crystal & space group & functional & remark & magnetic moment [μB/atom] \\
\hline
Cu$_{5}$O$_{4}$F & P2$_{1}$/m & r2SCAN & - & 0.00 \\
Bi$_{2}$AgTe$_{4}$ & Cm & r2SCAN+rVV10 & - & 0.00 \\
ReMgN$_{3}$ & Ama2 & r2SCAN & - & 0.00 \\
Zn2GeO4 & I-42d & r2SCAN+U & - & 0.00 \\
Mn$_{20}$V$_{3}$C$_{6}$ & I4/mmm & r2SCAN & the magnetic order is undecided & 0.70 \\
MgSe (magnesium selenide) & Pnma & r2SCAN & - & 0.00 \\
HfNiAs2 & C2/m & r2SCAN+rVV10 & - & 0.00 \\
TaInS$_{4}$ & P4$_{1}$22 & r2SCAN+rVV10 & - & 0.00 \\